First-principles data

crystal  symmetry  system  theory  result
tetragonal CaPd₆Bi  P4/mmm  Ti_{Ca}, 1 of 4 replaced  HSE06  density of states within about 0.4 eV of the Fermi level 0.256 states/eV per atom
monoclinic MnAu₆Ag₂  C2/m  -  LDA  density of states within about 0.4 eV of the Fermi level 0.317 states/eV per atom; spin polarisation near the Fermi level -13.76 %; largest spin moment on one atom 4.045 μB
cubic ZrFeCo₄  F4̄3m  V_{Fe}⁰, 24 atoms per supercell  r2SCAN+rVV10  density of states within about 0.4 eV of the Fermi level 0.939 states/eV per atom; spin polarisation near the Fermi level -60.45 %; net spin moment of the cell 31.3 μB; largest spin moment on one atom 3.131 μB
Sc4InC2S  P-6m2  neutral N interstitial, 32-atom cell  HISS  density of states within about 0.4 eV of the Fermi level 0.181 states/eV per atom